compound	symmetry	method	cell volume per atom [Å³ per atom]
Y4HfZrN6	C2/m, monoclinic	r2SCAN+SOC	13.5